Calculated properties

With r2SCAN shifted to the HSE06 gap, we obtain for Rb2PaNp3O12 (space group P1) a refractive index at long wavelengths of 1.91, an electronic permittivity of 3.65, a refractive index at 589 nm of 1.96, a birefringence at long wavelengths of 0.024, a birefringence at 589 nm of 0.033 and a Abbe number of 23. Calculations on Gd3SnO (space group Pm-3m) with DFT-r2SCAN yield a volume of 23 Å³/atom. With r2SCAN shifted to the HSE06 gap, we obtain for Ba2CrN3 (space group P-1) a refractive index at 589 nm (at 19° from a) of 2.62, a refractive index at 589 nm (at 22° from b) of 3.00 and a refractive index at 589 nm (at 39° from c) of 3.11. With DFT-r2SCAN, we obtain for Mg3Pd2In4 (space group C2/m) a colour CIELAB (L*) of 88, a colour CIELAB (a*) of -1, a colour CIELAB (b*) of 1 and a colour CIELAB (C*) of 1. With r2SCAN+rVV10, we obtain for KTl2AsBr6 (space group R-3) a volume of 34 Å³/atom. With DFT-r2SCAN, we obtain for ZrRhAuZn (space group I-4m2) a reflectance (450 nm) of 49 %, a reflectance (550 nm) of 56 %, a reflectance (633 nm) of 56 % and a reflectance (650 nm) of 55 %. With r2SCAN+rVV10, we obtain for Rb3P2Cl9 (space group P-3m1) a volume of 26 Å³/atom. Calculations on CsClF4 (space group I4/mcm) with r2SCAN shifted to the HSE06 gap yield a refractive index at long wavelengths of 1.58, an electronic permittivity of 2.49, a refractive index at 589 nm of 1.60, a birefringence at long wavelengths of 0.148, a birefringence at 589 nm of 0.159 and a Abbe number of 35. Calculations on Gd2O2IBr (space group P4mm) with r2SCAN+rVV10 yield a computed least direct gap of 3.63 eV and a computed band gap with spin-orbit coupling of 3.24 eV. Calculations on TiPd8Al2 (space group C2/m) with DFT-r2SCAN yield a plasma frequency of 3.48 eV, a rms Fermi velocity of 3.70 ×10⁵ m/s, a resistivity times mean free path of 16.8 ×10⁻¹⁶ Ω m², a lowest plasma frequency of 3.08 eV, a highest plasma frequency of 3.81 eV and a resistivity times mean free path along best axis of 15.1 ×10⁻¹⁶ Ω m². Calculations on C18H12Cl4 (space group P21/c) with DFT-HSE06 yield a computed band gap of 2.3 eV. Calculations on Cs2LiCeBr6 (space group Fm-3m) with DFT-HSE06 yield a computed least direct gap of 4.80 eV. Calculations on LaBiO2S (space group P21/m) with DFT-r2SCAN yield an electrons per atom (filled shells, La 5d) of 1.3, a band centre from the valence band top (filled shells, La 5d) of -2.71 eV, an electrons per atom (filled shells, La 4f) of 0.2, a band centre from the valence band top (filled shells, La 4f) of -1.79 eV, an electrons per atom (filled shells, Bi 6s) of 1.8 and a band centre from the valence band top (filled shells, Bi 6s) of -8.79 eV. Calculations on NbBe3 (space group R-3m) with DFT-r2SCAN yield a permittivity at 633 nm (ε1) of 2.6 and a permittivity at 633 nm (ε2) of 20. With DFT-r2SCAN, we obtain for ZrMo3B2C2 (space group Amm2) a mean Bader basin volume (Zr) of 10.7 Å³, a mean Bader basin volume (Mo) of 12.7 Å³, a mean Bader basin volume (B) of 8.8 Å³ and a mean Bader basin volume (C) of 10.8 Å³. Calculations on Ba2SrCu2HgO6 (space group P4/mmm) with r2SCAN+U yield a quadrupole coupling size (Sr) of 46.1 MHz, a highest NQR line (Sr) of 7.68 MHz, a field gradient Vzz (Cu) of -4.39 ×10²¹ V/m², a field gradient's asymmetry (Cu) of 0.00, a quadrupole coupling size (Cu) of 23.4 MHz and a highest NQR line (Cu) of 11.7 MHz. Calculations on BaLaCoTaO6 (space group Cm) with r2SCAN+U yield a computed band gap of 3.1 eV. Calculations on K2Np3O8(TeO3)2 (space group P-1) with r2SCAN+U yield an other spins edge below the valence band top of 0.01 eV and an other spins edge above the conduction band bottom of 0.19 eV. Calculations on La2ScPd4Si3 (space group P-4m2) with DFT-r2SCAN yield a nearest neighbours (Pd–Si) of 2.45 Å, a nearest neighbours (Sc–Pd) of 2.63 Å and a nearest neighbours (La–Si) of 3.27 Å. Calculations on BaCaAgF7 (space group P21/c) with DFT-r2SCAN yield a field gradient Vzz (Ag) of -3.41 ×10²¹ V/m², a field gradient's asymmetry (Ag) of 0.13, a field gradient Vzz (Ba) of 5.75 ×10²¹ V/m², a field gradient's asymmetry (Ba) of 0.57, a quadrupole coupling size (Ba) of 32.8 MHz and a highest NQR line (Ba) of 17.3 MHz. With r2SCAN+SOC, we obtain for CrRhSbO6 (space group P42nm) a magnetic anisotropy constant of 0.18 MJ/m³, a magnetic anisotropy energy of 0.11 meV per magnetic atom, a magnetic anisotropy field of 1.8 T, a magnetic hardness parameter of 1.94, a bound on the energy product of 12 kJ/m³ and a spin magnetisation of 0.24 T. With r2SCAN shifted to the HSE06 gap, we obtain for LaGeS3 (space group P21/c) a refractive index at 589 nm (at 22° from c) of 2.62, a refractive index at 589 nm (along b) of 2.64 and a refractive index at 589 nm (at 57° from a) of 2.65. Calculations on Tl3U2NpSe6 (space group C2/m) with r2SCAN+rVV10 yield an effective density of valence states at 300 K of 9.3e+19 per cm³, a distance to the next valence band of its spin of 0.00 eV and a distance to the valence top of the other spin of 1.38 eV. Calculations on Ca3Mn(SO4)2(OH)6·3H2O (space group P63/mmc) with DFT-HSE06 yield a computed least direct gap of 4.67 eV.